Calculated properties

r2SCAN + spin-orbit coupling run on BiSbTe3 in P2/m, no. 10 finished: spin splitting ΔEVB = 0.00 meV, VB spin-splitting coefficient α = 0.00 eV Å, conduction band spin-splitting energy = 0.00 meV, spin-splitting strength α in the conduction band = 0.00 eV Å
DFT (r2SCAN) run on Sc3GaAl2 in P4/mmm, no. 123 finished: reflectance at 450 nm = 54 %, reflectance at 550 nm = 60 %, reflectance at 633 nm = 61 %, reflectance at 650 nm = 61 %